At the MACE-MPA-0 (machine-learned potential) level, Y2ZrSb3 in I4/mmm, No. 139 shows a minimum optical phonon frequency ω_min at the Γ point (imaginary modes negative) of 45.37 cm^-1.